monoclinic Ac4 As1 Br2 H4 P1 (C2/m, #12) by r²SCAN+D3(BJ)-ATM (remark: doubtful: it includes the strain energy of another functional's geometry) => mixing energy relative to Ac₂PH₂Br and Ac₂AsH₂Br in the P3̄m1 structure 1.300 meV per atom